monoclinic CaTlSbBr2F4 in C2
functional: PBEsol
remark: without LO-TO splitting
highest Γ-point phonon frequency: 388 1/cm

orthorhombic LaLuS3 in Cmcm
functional: HSE06
calculated band gap: 1.54 eV

orthorhombic Ta2ZrC3 in Immm
functional: r²SCAN
volume per atom: 11.7 Å³/atom

CaCoRuGe2 in I-4m2
functional: PBEsol
c33: 164.3 GPa
c44: 56.57 GPa
Drude plasma energy ħω_p averaged over directions: 3.679 eV
bare in-plane plasma frequency ωp,ab: 3.359 eV
ħω_p,c: 4.248 eV
orientationally averaged ρλ figure of merit: 14.59 10⁻¹⁶ Ω m²

monoclinic MgBeO2 in Cm
functional: r²SCAN
mass density: 2.951 g/cm^3
average distance from each atom to its closest neighbor: 1.731 angstrom
unit-cell edge length a: 10.70 angstrom
lattice constant b: 2.987 angstrom
cell parameter along the c axis: 5.264 angstrom
angle between the a and c axes of the conventional cell: 119.1 degrees

InGa5P3As3 in P3m1
functional: PBEsol
c33: 151.0 GPa
c44: 37.58 GPa
VRH Poisson's ratio: 0.253
estimated Vickers hardness (empirical correlation): 6.470 GPa
longitudinal sound speed in the polycrystalline material: 5.158 km s⁻¹
polycrystalline shear wave velocity: 2.967 km s⁻¹

rhombohedral CaCu2Sn in R-3m, fixed CaPd2Sn cell
functional: r²SCAN
remark: doubtful
average band velocity magnitude at EF: 8.576 10⁵ m/s

tetragonal BaMgIn3 in I4mm
functional: r2SCAN+rVV10
formation energy from the elements: -0.46 eV atom⁻¹

GeSi3 in P3m1, at 8 GPa
functional: r²SCAN
lowest zone-centre optic mode frequency (negative when imaginary): 80.04 1/cm

Pb3ZnSn2S6 in C2/m
functional: PBEsol
formation energy from the elements: -0.51 eV atom⁻¹

rhombohedral HgIn4P4S in R3m
functional: r²SCAN
lowest zone-centre optic mode frequency (negative when imaginary): 22.57 1/cm

CdBiO2Cl in P21/m
functional: r2SCAN+D4
formation energy from the elements: -1.42 eV atom⁻¹

bixbyite indium(III) oxide in Ia-3, +3% equibiaxial strain in (111), other strain components zero
functional: r²SCAN
average distance from each atom to its closest neighbor: 2.179 angstrom
shortest bond length from O to its first coordination sphere: 2.153 angstrom
longest O bond length in the first coordination shell: 2.287 angstrom

orthorhombic Mg2Ru3In in Cmmm
functional: r²SCAN
calculated band gap: 0.00 eV

cubic inverse perovskite Ba3SnN
functional: PET-OMAD-S (machine-learned potential)
remark: without LO-TO splitting
highest Γ-point phonon frequency: 104 1/cm

rhombohedral In4GaPAs4 in R3m, (0001) in-plane biaxial strain of +3%
functional: PBEsol
volume per atom: 27.6 Å³/atom

rhombohedral In2Sb2S3Se3 in R3m
functional: LDA
volume per atom: 23.5 Å³/atom

VF4 in P21/c
functional: PBEsol+SOC
maximum local spin moment: 0.982 μB
largest absolute orbital contribution to an atom's magnetic moment: 0.029 μB

tetragonal VCo3Ga2 in P4/mmm
functional: HSEsol
c33: 360.9 GPa
c44: 129.1 GPa
VRH Poisson's ratio: 0.328
longitudinal sound speed in the polycrystalline material: 6.290 km s⁻¹
polycrystalline shear wave velocity: 3.180 km s⁻¹
θD^el: 476.4 K

orthorhombic Rb2Na2TiTe4 in C222
functional: LDA
harmonic average of the effective mass of holes over crystal directions: 0.892 m_e

triclinic MgBi2F12 in P-1
functional: r2SCAN+D3(BJ)
volume per atom: 13.5 Å³/atom

SrBi2O4 in C2/m
functional: r2SCAN+D3(BJ)
remark: without LO-TO splitting
highest Γ-point phonon frequency: 680 1/cm

triclinic Tl4H4Te3Se in P1
functional: r2SCAN+D3(BJ)
remark: doubtful
electron band mass: 0.25 m_e

tetragonal zinc aluminum selenide in P-42m, under uniaxial strain of +1.5% in the [110] direction, other dimensions fixed
functional: r²SCAN
remark: without LO-TO splitting
highest Γ-point phonon frequency: 402 1/cm